Calculated properties

When Tl3Y3USe8 (#166) is calculated with r2SCAN+rVV10, the V<sub>zz</sub>(Tl) is -6.15 ×10²¹ V/m², the thallium electric field gradient (EFG) asymmetry parameter is 0.11, the V<sub>zz</sub>(Y) is 1.19 ×10²¹ V/m² and the yttrium electric field gradient (EFG) asymmetry parameter is 0.25.